Compound & Space group & Method & Real part of the dielectric constant at a wavelength of 633 nm & ε$_2$ at 633 nm \\
\hline
Hf$_2$ZrInB & #123 & r²SCAN & 16 & 18 \\
Cu$_2$Au$_6$Al & #69 & r²SCAN & -13 & 5.4 \\